[RPBE ΔSCF on r²SCAN+rVV10 geometries] bare Ru(0001), surface Ru atom (bonded to H and 9 Ru; level with the adsorbate-free surface's top heavy atom; one of 2 alike) beside the adsorbed product of the step Et* → CH2=CH2* + H* (earlier: Et is adsorbed alone), coverage 0.99 per nm² (remark: the product may have lower forms): ruthenium 3d5/2 electron binding energy below the Fermi level after calibration against a single experimental peak = 279.66 eV, Ru 3d5/2 core-level shift with respect to the substrate line = -0.34 eV